[PBEsol] orthorhombic AgCNS [Pnnm]: calculated smallest direct gap = 2.137 eV
[LC-ωPBE] Ba2CaS3 [P-3m1]: calculated smallest direct gap = 8.349 eV
[PBEsol] Sr2YSbO6 [C2/m, No. 12], cell parameters taken from Sr2ScSbO6: calculated smallest direct gap = 4.428 eV
[HSE12+SOC] BaCdSe2 [P6_3/mmc, No. 194]: calculated smallest direct gap = 2.195 eV, hole mass (harmonic mean over directions) = 0.397 m_e, shear modulus (Hill average) = 15.45 GPa, Young's modulus (Hill average) = 42.05 GPa, elastic constant C11 = 68.12 GPa, elastic constant C12 = 48.03 GPa
[HSE06] zinc-blende MgSe, ε_biax = +2.4% in the (001) plane, all other strains zero: calculated smallest direct gap = 3.380 eV [measured: unstrained MgSe (zinc blende, F-43m): band gap 4.05 eV (300 K)]
[r2SCAN] CaHgCl2 [R-3m, No. 166]: calculated smallest direct gap = 3.704 eV
[PBEsol+D3] SrCu2O2 [I4_1/amd, No. 141], uniaxial [001] strain of +2%: calculated smallest direct gap = 1.588 eV [measured: SrCu2O2 (I41/amd): band gap 3.2 eV (p-type)]
[r2SCAN] Cs2GeF2Cl4 [I4/mmm]: calculated smallest direct gap = 3.633 eV